First-principles data

When the Ti-Pt-Al compound Ti$_{2}$PtAl$_{3}$ (Cmmm) (+3% shear strain between [100] and [010]) is calculated with EAM (force field) (remark: doubtful: it relaxed to a cell whose proportions differ from the given one's by over 8%), the strain energy is 1.659 meV/atom and the shear stress component is 1.071 GPa. We ran HSE06 on the cobalt platinum palladium silicide CoPtPd$_{2}$Si$_{5}$ (P3m1) and found that its mean density of states in a window of roughly ±0.2 eV centred on E$_{F}$ is 0.272 states/eV per atom.